DFT results

the aqueous cleavage of the Ge-H bond of Ge(GeH3)3-H (a cluster model of germanium) by OH⁻, 3 further explicit waters, etchant at 1 mol/L, direct path with no adduct by B3LYP-D4/C-PCM (remark: this method missed its lab check; rough, as its top isn't a saddle; ωB97M-V's barriers for Ge and SiGe are far above those from measured etch rates) → ΔG at 25 °C from the lower to the upper of the two points defining the ωB97M-V barrier 145.6 kJ mol⁻¹
InGaZnO₄ in the amorphous state, Zn atom (bonded to 5 O; 2.70 Å from the defect) at interstitial H (charge +1; as a hydroxyl; nearest metals Ga at 2.4 Å, Zn at 2.5 Å, Zn at 2.7 Å, Zn at 2.8 Å and Ga at 2.9 Å) by DFT-r2SCAN (remark: not checked against measurements; a learned potential made the glass; includes a lasting rearrangement of the glass; without the cell's charged background, about 0.2 eV higher per unit of positive charge; with the core hole its sign may differ) → Zn 1s XPS binding energy shift (initial-state approximation) referenced to the mean of all Zn sites in the defect-free film -0.26 eV, Zn 1s binding energy shift without final-state effects, relative to the same atom in the absence of the defect 0.28 eV
clean Mo(110), reaction CF3COOH → C2OF3* + O* + H* (in which further bonds part too), in-plane cell area 1.12 nm² by optB88-vdW//r2SCAN+rVV10 (remark: r2SCAN+rVV10 missed its lab check on barriers) → surface reaction barrier starting from the adsorbed state 0.67 eV, transition-state level, with the zero of energy at the separated reactants -1.50 eV
dissociative electron attachment to gas-phase GeHF₃ yielding GeHF₂⁻ + F by r2SCAN-D4//ωB97X-D3(BJ) (remark: not checked against measurements) → thermochemical threshold Eth(0 K) 2.86 eV
silicon vacancy near the interface between SiO₂ and Si₀.₇₅Ge₀.₂₅(001) strained to the Si lattice, 4.8 Å into the Si0.75Ge0.25 from interface 2, at a site bonded to 1 Ge + 3 Si, Fermi level at the VBM of Si0.75Ge0.25, against Si by DFT-r2SCAN (remark: one site in one model; a nearby site is lower; a lower state of another sort isn't counted; not checked against measurements) → E^f (q = +1) 3.53 eV, E^f (q = 0) 3.29 eV, E^f (q = -1) 3.58 eV
c-Si, Nᵢ defect, q = +1, n_def = 1 × 10²⁰ cm⁻³, no scattering by free carriers by PBEsol (partly with r2SCAN force constants) + T-matrix and Boltzmann transport (remark: the same calculation in r2SCAN missed its lab check on dopants that give free carriers; from a small supercell, whose images affect the defect strongly; rough, as an atom is too loosely held to be harmonic) → mean phonon relaxation rate due to defect scattering at 1 THz 1.1 ns⁻¹, mean phonon relaxation rate due to defect scattering at 1.5 THz 19 ns⁻¹, mean phonon relaxation rate due to defect scattering at 2 THz 240 ns⁻¹, mean phonon relaxation rate due to defect scattering at 3 THz 98 ns⁻¹, mean phonon relaxation rate due to defect scattering at 4 THz 100 ns⁻¹, mean phonon relaxation rate due to defect scattering at 6 THz 95 ns⁻¹
bare W(110), O atom (in CO; bonded to C, and to W of the surface) of the adsorbed product of the step CoCp(CO)2 → Co(C5H5)(CO)* + CO*, coverage 0.88 per nm² by PBEsol ΔSCF on r2SCAN+rVV10 geometries (remark: not checked against measurements; the product may have lower forms) → core-level O 1s binding-energy shift (relative to O bonded to C in gaseous CoCp(CO)2, after adding the adsorbate-free surface's work function) -3.02 eV
amorphous In-Ga-Zn oxide (In:Ga:Zn = 2:1:1), O atom (bonded to 2 In and 2 Zn at 1.92 to 2.17 Å), defect-free, quenched sample 3 by LAK on r2SCAN geometries (remark: such values missed their lab check; a learned potential made the glass) → ¹⁷O QCC (C_Q) 0.75 MHz
the reaction Ti(NH)I3* → TiNI3* + H* on N/Ti-terminated TiN(100) by rev-vdW-DF2 → N-H separation at the saddle point for the dissociating bond 1.38 Å, TS imaginary mode frequency with a frozen slab (absolute value) 1460 cm^-1, net QTAIM charge on the adsorbate in the transition state -0.83 e, zero-point energy contribution to the forward activation barrier -0.11 eV
NiSi (space group #62), N diffusing interstitially, top of the minimum-energy path for diffusion along [100], 2 Si and 2 Ni in the coordination shell of N by DFT-r2SCAN (remark: rough, from a coarse k-mesh) → trace of the relaxation volume tensor 10.4 Å³
Zr (space group #194), vacancy-mediated Mo diffusion, substituting for Zr, as a complex with a vacant Zr site by DFT-r2SCAN → magnetic moment of Mo in the lowest-energy state 0.0 μ_B, defect-induced volume change upon relaxation, lowest-energy state -20.9 Å³, shortest Mo-Zr distance in the lowest-energy state 2.88 Å
an isolated pair of neutral Co and Ge atoms, lowest electronic state found, relative to the separate atoms by scalar-relativistic MP2 (remark: not checked against measurements) → interaction energy ΔE_int at 0.25 Å 9014.1 eV, interaction energy ΔE_int at 0.8 Å 261.9 eV, interaction energy ΔE_int at 0.9 Å 157.6 eV, interaction energy ΔE_int at 1.1 Å 53.85 eV
AlMe2Cl adsorbed on amorphous Si3N4 with 4.3 F and 4.3 NH per nm², undissociated, 0.86 molecules/nm² by HSE06-D3//r2SCAN+rVV10 (remark: not checked against measurements; one small patch, and a learned potential made the glass; the surface is metastable, as it has a lower form) → adsorption energy relative to ½ [AlMe2Cl]2 -0.73 eV
gas-phase ion-pair formation e⁻ + nOctSH → CH3CH2CH2CH2CH2CH2CH2⁺ (rearranged) + CH2SH⁻ + e⁻, parent molecule: 1-octanethiol by PBE0-D3(BJ)//ωB97X-D3(BJ) (remark: not checked against measurements) → thermochemical threshold Eth(0 K) 9.73 eV
intermediate in the aqueous cleavage of the In-Sb bond of In(OH)2(H2O)-SbH2 (a cluster model of InSb) by acid hydrolysis with H3O⁺, 3 further explicit waters, etchant at 1 mol/L, hydrolysis; at this point: with the bond whole and no new group other than water on the metal by ωB97M-V/SMD//B3LYP-D4 → Wiberg bond order between the central In and the leaving Sb 0.68, IAO charge on the central In atom 1.43 e, net atomic charge of the leaving Sb from IAO population analysis 0.62 e
cyclo[C(CC)CCHCCHCH](ads) + O(ads) → cyclo[C(CC)CCCCHCH](ads) + OH(ads) on Ru(10-11) by r2SCAN+rVV10//rev-vdW-DF2 (remark: not checked against measurements) → reaction energy with each species adsorbed separately 0.83 eV
H_i in the interfacial region of SiO₂ on Si(110), depth 0.2 Å in Si (interface 1), bonded to 1 Si in charge state +1 and to 1 Si in charge state -1 by TASK (remark: one site in one model; shallow levels aren't counted; its depth differs with its charge) → equilibrium charge state at EF = E_VBM of Si 1 e, stable defect charge at the n-type limit of the Si gap (EF = E_CBM) -1 e
amorphous In-Ga-Zn oxide (In:Ga:Zn = 1:3:2), O atom (bonded to 1 Ga and 3 Zn; 3.47 Å from the defect) at interstitial H (charge +1; as a hydroxyl; nearest metals Ga at 2.4 Å, Zn at 2.5 Å, Zn at 2.8 Å, Zn at 2.9 Å and Zn at 2.9 Å) by DFT-r2SCAN (remark: such values missed their lab check; a learned potential made the glass) → ¹⁷O QCC (C_Q) -2.60 MHz, electric field gradient asymmetry parameter 0.84
cleavage of the Si–N bond of the silicon nitride cluster model Si(NH₂)F₂-NHSiH₃ by HF in aqueous solution, extra explicit waters: 3, etchant: 1 M, mechanism: associative by ωB97M-V/SMD//B3LYP-D4 (remark: this method missed its lab check) → relative electronic energy of intermediate 3 (adduct, separated reactants as zero) -160.3 kJ mol⁻¹, relative electronic energy of TS4 (Si–N bond breaking, separated reactants set to zero) -121.5 kJ mol⁻¹, product complex (PC) electronic energy relative to infinitely separated reactants -139.4 kJ mol⁻¹
P42/nmc Hf₀.₅Zr₀.₅O₂ containing 6.25 cation% Al, compensating O vacancies on 1.56% and further uncompensated O vacancies on 1.56% of the O sites, relaxed lattice parameters and positions (zero stress), one Hf₁₅Zr₁₅Al₂O₆₂ SQS, no configurational averaging by DFT (LDA) (remark: the same calculation in r2SCAN+rVV10 missed its lab check; the cell is held, and may deform if free; linear only in small fields; functionals disagree widely) → tr(ε^S)/3 (static, relative) 43.8, smallest principal component of the clamped static dielectric tensor 20.6, intermediate principal static dielectric constant at constant strain 47.1, largest eigenvalue of the static dielectric tensor at fixed strain 63.8
epsilon-Cu3Sn (space group Pmmn), with the a axis shorter than b by r2SCAN + Boltzmann transport (remark: this method missed its lab check) → ρph along the a axis at 673 K 12.6 uOhm cm, ρph along the b axis at 673 K 14.4 uOhm cm, ρph along the c axis at 673 K 16.0 uOhm cm, directionally averaged electron-phonon resistivity at 673 K 14.2 uOhm cm
amorphous In-Ga-Zn-O (In:Ga:Zn = 4:2:3), In atom (neighbours O at 2.10, 2.18, 2.20, 2.24 and 2.27 Å; H at 1.87 Å; nearest metal In at 2.98 Å; 1.87 Å from the defect) at an O vacancy holding two H (charge 0; as two H on metals; the missing O was bonded to 3 In; nearest metals In at 1.9 Å, In at 2.2 Å, In at 2.3 Å, Zn at 2.9 Å and Zn at 3.2 Å) by HSE06 ΔSCF on r2SCAN geometries (remark: not checked against measurements; a learned potential made the glass) → In 3d XPS binding energy shift vs. the mean over In atoms in the defect-free film -0.30 eV
CsCl-type RhBe, J ⟂ [10-1] within the (111) surface plane, single crystal, Fuchs-Sondheimer-type diffuse surfaces with p = 0 by r2SCAN + a Boltzmann size-effect model (remark: not checked against measurements; its bulk resistivity comes from a calculation that missed its lab check) → electrical resistivity at T = 295 K for a square cross-section interconnect line with 5 nm width 16.8 uOhm cm, electrical resistivity at T = 295 K for a square cross-section interconnect line with 10 nm width 11.3 uOhm cm, electrical resistivity at T = 295 K for a square cross-section interconnect line with 20 nm width 8.56 uOhm cm
CH₃C(CH)OH_ads → CH₃C(CH)O_ads + H_ads on silicon-terminated CoSi₂(111) by harmonic transition-state theory on r2SCAN+rVV10//rev-vdW-DF2 (remark: the same calculation in rev-vdW-DF2 missed its lab check on barriers) → log10 of the rate constant of the forward reaction in s⁻¹ at 200 °C 9.3, log10 of the rate constant of the forward reaction in s⁻¹ at 300 °C 10.0, log10 of the rate constant of the forward reaction in s⁻¹ at 400 °C 10.5, log10 of the reverse reaction rate per site in s⁻¹ at unit coverages and 300 °C 1.6
unsupported 8-cation-layer (101) slab cleaved from ferroelectric o-HfO₂ (Pca21), polar axis along c, clean surfaces by r2SCAN+rVV10 (remark: not checked against measurements; it may have no barrier to the lower form; only metastable) → distance between cation planes 7 and 8, counting from the positively polarised side 1.599 Å
reaction Cu(cod)* → Cu(cyclo[CH2CH2CHCHCH2CHCHCH])* + H* on Al-terminated θ-CuAl2(001), cod: 1,5-cyclooctadiene by harmonic transition-state theory on rev-vdW-DF2 (remark: this method missed its lab check on barriers; the barrier may be too low, as DFT didn't follow the whole path) → log10 of the rate constant of the forward reaction in s⁻¹ at 200 °C 1.8, log10 of the rate constant of the forward reaction in s⁻¹ at 300 °C 3.9, log10 of the rate constant of the forward reaction in s⁻¹ at 400 °C 5.4, log10 of the reverse reaction rate per site in s⁻¹ at unit coverages and 300 °C 4.0
the gas-phase dissociation SnF3Br → SnF3 + Br by PBE0-D3(BJ)//ωB97X-D3(BJ) (remark: not checked against measurements) → dissociation energy at 0 K 3.01 eV
homogeneous gas-phase silylation step InCl₃ + SiH₂Cl₂ → In(SiHCl₂)Cl₂ + HCl by PBE0-D3(BJ)//ωB97X-D3(BJ) (remark: not checked against measurements) → activation enthalpy at 298 K relative to the separated reactants on the singlet surface 130.0 kJ mol⁻¹
Cu2O(100) with 5.6 bridging OH per nm² (a model of copper's native oxide), reaction O-H* + Hf(NMe2)4 → O-Hf(NMe2)3* + HNMe2 (Hf(NMe2)4 = tetrakis(dimethylamido)hafnium) at a full inhibitor layer of 3-hexyne (bound by hexyne + H* → C6H11*; 2.8 per nm²), 1.43 nm² cell, gas at 10 Pa by transition-state theory on rev-vdW-DF2//r2SCAN+rVV10 (remark: not checked against measurements; with estimated vibrations) → log10 of the net rate per site in s⁻¹ at 150 °C, ignoring competing reactions -26.0, log10 of the net rate per site in s⁻¹ at 250 °C, ignoring competing reactions -22.0, log10 of the net rate per site in s⁻¹ at 350 °C, ignoring competing reactions -19.3
methyl-functionalized amorphous SiO₂ (model of SiOCH) with 2.8 Si-CH₃/nm² and 1.4 OH/nm², reaction Ru(C6H6)(chd) → Ru(C6H6)* + chd (with further changes of bonds; Ru(C6H6)(chd) = (benzene)(1,3-cyclohexadiene)ruthenium), in-plane cell area 1.45 nm² by r2SCAN+rVV10 (remark: not checked against measurements; one patch of a glass that a learned potential made; other bonds change too; the slab may have a lower form) → E(separated products) − E(separated reactants) 1.40 eV
amorphous Al2O3 on amorphous InGaZnO4, In atom (bonded to 3 O at 2.06 to 2.19 Å and 1 N at 2.16 Å; bonded to the added N; 1.0 Å into the amorphous Al2O3 from the interface) at an O vacancy with added N (charge -1; 2.6 Å into the amorphous Al2O3 from the interface) in a stack by r2SCAN ΔSCF on HSE06 geometries (remark: atoms' shifts narrowly missed their lab check; one small model of the interface; includes a wider rearrangement of the stack; the band offset between the layers probably has the wrong sign) → In 3d binding energy shift relative to the average inside the defect-free amorphous InGaZnO₄ 0.33 eV
N(CH₃)₂ adsorbed on silicon-terminated C54-TiSi₂(111) after deposition of 8.8 at./nm² of silicon, slab cell with a surface area of 1.36 nm² by r2SCAN+rVV10//rev-vdW-DF2 (remark: the same calculation in rev-vdW-DF2 missed its lab check on clean surfaces) → ΔE_form with CH₄, NH₃ and H₂ gases as the energy reference 1.23 eV, ΔE_ads relative to the clean surface (positive = weaker adsorption) 0.08 eV